Formula  Case  Theory  Remark  Shortest Ru-Ru bond distance [Å]  Longest Ru-Ru bond distance [Å]  Ru–N bond length to the adsorbate [Å]
bare Ru(0001) surface  surface Ru atom (bonded to 9 Ru, and to N of the adsorbate; 0.1 Å above the adsorbate-free surface's top heavy atom; one of 4 alike) beside reacted Ta(NMe2)5 (split into C8H24N4Ta (on Ru) and C2H6N (on Ru)), adsorbate coverage of 0.99 per nm²  r2SCAN+rVV10  other products may be lower  2.65  2.77  2.25